{"formula": "Mo((CH3)3CN)(N(CH3)2)2 adsorbed on Si-terminated Mo3Si(110)", "xc": "rev-vdW-DF2", "Bader charge on the adsorbate (net) [e]": -0.64, "ΔΦ_ads at an area of 2.03 nm² per adsorbate [eV]": -0.87, "harmonic ν_max of the adsorbate [cm^-1]": 3037}
{"formula": "Al(Me-amd)(C2H5) adsorbed on Al/Ir-terminated IrAl(110)", "case": "Me-amd: N,N'-dimethylacetamidinate", "xc": "rev-vdW-DF2", "Bader charge on the adsorbate (net) [e]": 0.57, "ΔΦ_ads at an area of 1.02 nm² per adsorbate [eV]": -1.42, "harmonic ν_max of the adsorbate [cm^-1]": 3073}
{"formula": "cyclo[C(CH2CH3)CH2CH2CH2CHCH] adsorbed on Ru(10-15)", "xc": "rev-vdW-DF2", "Bader charge on the adsorbate (net) [e]": -0.27, "ΔΦ_ads at an area of 1.35 nm² per adsorbate [eV]": -0.70, "harmonic ν_max of the adsorbate [cm^-1]": 3036}
{"formula": "EtSH adsorbed on amorphous SiO2 with 2.1 OSiMe3 and 2.1 OH per nm²", "case": "coverage 0.69 × 10¹⁴ cm⁻², molecular state", "xc": "r2SCAN+rVV10", "remark": "distant slab atoms move, so it may depend on the cell's size; one small patch, and a learned potential made the glass; the surface is metastable, as it has a lower form", "Bader charge on the adsorbate (net, positive for electron loss) [e]": 0.05, "adsorption-induced vacuum level shift [eV]": -0.11}
{"formula": "AlHCl on the mixed aluminum/nickel-terminated NiAl (110) surface", "xc": "rev-vdW-DF2", "Bader charge on the adsorbate (net) [e]": 0.46, "ΔΦ_ads at an area of 0.94 nm² per adsorbate [eV]": 0.32, "harmonic ν_max of the adsorbate [cm^-1]": 1636}
{"formula": "SO2 adsorbed on fluorinated monoclinic HfO2(-111), with 18.3 F per nm²", "case": "coverage 0.76 per nm², intact", "xc": "r2SCAN+rVV10", "remark": "the surface is metastable, as it has a lower form; a bond of the surface opens", "Bader charge on the adsorbate (net, positive for electron loss) [e]": 0.05, "adsorption-induced vacuum level shift [eV]": -0.53}
{"formula": "MoH2(cyclo[C(CHCH3)CHCHCHCH])(EtCp) adsorbed on Mo(110)", "xc": "rev-vdW-DF2", "Bader charge on the adsorbate (net) [e]": -1.72, "ΔΦ_ads at an area of 1.75 nm² per adsorbate [eV]": -1.09, "harmonic ν_max of the adsorbate [cm^-1]": 3149}
{"formula": "SiH2N(CH3)2/TiSi(210) (Si termination, lattice parameters b < c < a)", "xc": "rev-vdW-DF2", "Bader charge on the adsorbate (net) [e]": -0.39, "ΔΦ_ads at an area of 0.97 nm² per adsorbate [eV]": -0.82, "harmonic ν_max of the adsorbate [cm^-1]": 3017}
{"formula": "SiMe3(NMe2) adsorbed on hydroxylated β-Ga2O3(010), with 5.8 terminal OH and 5.8 bridging OH per nm²", "case": "coverage 0.73 × 10¹⁴ cm⁻², molecular state", "xc": "r2SCAN+rVV10", "Bader charge on the adsorbate (net, positive for electron loss) [e]": 0.07, "adsorption-induced vacuum level shift [eV]": -0.33}
{"formula": "SiF adsorbate on Rh(111)", "xc": "rev-vdW-DF2", "Bader charge on the adsorbate (net) [e]": 0.81, "ΔΦ_ads at an area of 1.01 nm² per adsorbate [eV]": 0.18, "harmonic ν_max of the adsorbate [cm^-1]": 886}
{"formula": "SiCl4 adsorbate on the silicon-terminated (111) face of C54-structured TiSi2 already covered by 8.8 additional silicon atoms per square nanometer", "case": "simulation cell of 1.36 nm² in the surface plane", "xc": "rev-vdW-DF2", "Bader charge on the adsorbate (net) [e]": -0.04, "Δφ on adsorption [eV]": -0.11, "harmonic ν_max of the adsorbate [cm^-1]": 593}
{"formula": "Ir(cyclo[C(CHCH3)CHCHCHCH])(CO)2 adsorbed on Ir(111)", "xc": "rev-vdW-DF2", "Bader charge on the adsorbate (net) [e]": -0.23, "ΔΦ_ads at an area of 1.61 nm² per adsorbate [eV]": -0.62, "harmonic ν_max of the adsorbate [cm^-1]": 3070}